DFT results

We ran GW (G0W0 from PBE) on trigonal ZrSnO₄ (zirconium tin oxide) (space group P3̄m1, no. 164) and found that its computed direct gap Eg,dir is 3.699 eV.
We ran GW (G0W0 from PBE) on monoclinic ordered Ge₀.₂₅Si₀.₇₅O₂ (space group C2/m, no. 12) and found that its computed energy gap is 6.94 eV.
We ran HSE06 hybrid DFT on an ultrathin sheet of ordered Sb₂S₁.₅Se₀.₅Te (uniaxial strain εxx = +1%, x ∥ shortest lattice vector) and found that its computed direct gap Eg,dir is 1.384 eV.
We ran HSE06@PBE on rhombohedral Sn₂WSiO₈ (space group R3m, no. 160) and found that its computed energy gap is 3.01 eV.
We ran RPBE+D3 on trigonal Bi₅AsSe₃Te₃ (space group P3m1, no. 156) (remark: doubtful: the gap is so narrow that the bands may be inverted) and found that its harmonic mean of the directional hole effective masses is 0.293 m₀.
We ran MACE-MPA-0 (machine-learned potential) on tetragonal ZrWSe₅ (zirconium tungsten selenide) (space group I4mm, no. 107) and found that its volume per atom is 41.6 Å³ per atom.
We ran GGA-PBEsol on cubic CoRh₂O₄ (cobalt rhodium oxide) (space group Fd3̄m, no. 227) and found that its computed energy gap is 0.29 eV.
When trigonal ZnSiN₂ (space group P3m1, no. 156) (at a pressure of 5 GPa) is calculated with GGA-PBE (remark: doubtful: it includes the strain energy of another functional's geometry), the enthalpy with the R3m phase taken as zero is 13.27 meV atom⁻¹.